DFT-r2SCAN run on trigonal InGeSbO6 [P312] finished: m_e* = 0.24 m₀
r2SCAN+rVV10 run on rhombohedral AgZr2(PO4)3 [R-3c] finished: crystal density = 3.71 g/cm^3, energy above the convex hull of competing phases = -16 meV per atom, cohesive energy = 6.10 eV atom⁻¹
r2SCAN+rVV10 run on cubic LiRaBr3 [Pm-3m] finished: crystal density = 5.63 g/cm^3, energy above the convex hull of competing phases = 38 meV per atom, cohesive energy = 3.71 eV atom⁻¹
r2SCAN+rVV10 run on monoclinic RbSn2F5 [Cm] finished: net magnetic moment μ = 0.00 μ_B/atom
DFT-r2SCAN run on Cu2As3P [R-3] finished: enthalpy of formation = 0.11 eV atom⁻¹
DFT-r2SCAN run on TlScO2 [Pmn21] finished: crystal density = 7.06 g/cm^3, cohesive energy = 5.58 eV atom⁻¹
DFT-r2SCAN run on SrAl2Si2 [P-3m1] finished: highest Γ-point phonon frequency without LO–TO splitting = 371 cm-1, lowest optic-mode frequency ω_opt,min = 112 cm-1, frequency of Sr vibrating in phase with its periodic images = 109 cm-1
DFT-r2SCAN run on tetragonal ScZr2Te [I-4] finished: net magnetic moment μ = 0.00 μ_B/atom